orthorhombic ZnGeN2, -1% strain applied along the [001] axis
functional: PBEsol+D3(BJ)
hole conductivity effective mass (directional harmonic mean): 0.470 mₑ

rhombohedral S [R-3], at a pressure of 1.5 GPa
functional: DFT (LDA)
hole conductivity effective mass (directional harmonic mean): 2.500 mₑ

rhombohedral CdIn2S4 [R-3m], cell parameters taken from CdBi2S4
functional: rSCAN
hole conductivity effective mass (directional harmonic mean): 1.298 mₑ
experiment: unstrained CdIn2S4 (Fd-3m): hole mass = 0.3 m_e

triclinic C2F6Hg2O6S2 [P-1]
functional: rVV10
remark: doubtful
hole conductivity effective mass (directional harmonic mean): 4.376 mₑ

orthorhombic SnSi2O6 [C222], (001)-plane biaxial strain: +2.4%
functional: DFT-PBEsol
remark: doubtful
hole conductivity effective mass (directional harmonic mean): 2.895 mₑ

orthorhombic AlB4As5 [Imm2]
functional: BEEF-vdW
hole conductivity effective mass (directional harmonic mean): 0.280 mₑ

monoclinic C2H4N2NiSe4 [P2_1/c], cell parameters taken from C2H4N2NiS4
functional: HISS
remark: doubtful
hole conductivity effective mass (directional harmonic mean): 1.605 mₑ

RbZnCO3F [P-6m2]
functional: DFT (LDA)
remark: doubtful
hole conductivity effective mass (directional harmonic mean): 2.429 mₑ

trigonal TiNiCl6 [P-31m]
functional: rev-vdW-DF2
remark: doubtful
hole conductivity effective mass (directional harmonic mean): 1.393 mₑ

monoclinic CaIn2SiO6 [Cc]
functional: DFT-PBEsol
remark: doubtful
hole conductivity effective mass (directional harmonic mean): 2.467 mₑ

Ag3Zn2F7 [I4/mmm]
functional: optB88-vdW
hole conductivity effective mass (directional harmonic mean): 4.553 mₑ

monoclinic C6H4Br2O2Se [Pc], at a pressure of 2 GPa
functional: r²SCAN+D3(BJ)-ATM
remark: doubtful
hole conductivity effective mass (directional harmonic mean): 3.849 mₑ

trigonal Ba3Mg4Zn2Sb6 [P31m], -0.8% strain applied along the [11-20] axis
functional: DFT-PBEsol
hole conductivity effective mass (directional harmonic mean): 0.181 mₑ
E_strain: 0.386 meV per atom
axial stress under uniaxial loading (tensile positive): -0.492 GPa

ZnSb2O6 [C2/m], at 5 GPa
functional: DFT-HSE06
remark: doubtful
hole conductivity effective mass (directional harmonic mean): 1.390 mₑ

Mg2Pb5S5Se2 [Cm], -3% uniaxial strain along [010], other dimensions held
functional: DFT-r2SCAN
hole conductivity effective mass (directional harmonic mean): 0.290 mₑ
E_strain: 7.031 meV per atom
axial stress under uniaxial loading (tensile positive): -3.037 GPa

orthorhombic BeZn2SeTe2 [Imm2]
functional: mBJ
remark: doubtful
hole conductivity effective mass (directional harmonic mean): 0.600 mₑ

orthorhombic BaZn2Si2O7 [Cmcm], strained +4.5% in shear between [100] and [001]
functional: DFT (LDA)
hole conductivity effective mass (directional harmonic mean): 2.561 mₑ

PbH3BrClF [Pnma], at 4 GPa
functional: r²SCAN+D3(BJ)
hole conductivity effective mass (directional harmonic mean): 0.934 mₑ

M'-LuTaO4, (010)-plane biaxial strain: +1.5%
functional: SCAN
hole conductivity effective mass (directional harmonic mean): 1.625 mₑ

Sr4SeTe3 [Cmmm], +2.4% uniaxial strain along [100], other dimensions held
functional: MVS
hole conductivity effective mass (directional harmonic mean): 0.472 mₑ

triclinic SnPbCd2Br4I4 [P-1], (100)-plane biaxial strain: +0.75%
functional: r²SCAN+rVV10
hole conductivity effective mass (directional harmonic mean): 1.158 mₑ
E_strain: 0.373 meV per atom
half-trace of the in-plane stress tensor (compression negative): 0.232 GPa

α-UCdO4, (0001)-plane biaxial strain: +1.5%
functional: r²SCAN+SOC
hole conductivity effective mass (directional harmonic mean): 1.622 mₑ
E_strain: 3.622 meV per atom
half-trace of the in-plane stress tensor (compression negative): 2.997 GPa

scheelite-type YVO4, -3% strain applied along the [001] axis
functional: DFT-r2SCAN
remark: doubtful
hole conductivity effective mass (directional harmonic mean): 2.221 mₑ

orthorhombic CO2 [Pnma]
functional: DFT-PBEsol
hole conductivity effective mass (directional harmonic mean): 3.708 mₑ